First-principles data

PbGe9 (Imm2, #44)
functional: PBEsol
volume: 25.1 Å³/atom